compound  symmetry  system  method  electronic DOS in a window of about ±0.2 eV centered on the Fermi energy [states/eV per atom]
NbV4Ir  F-43m  on the lattice of NbV4Co  HISS  0.840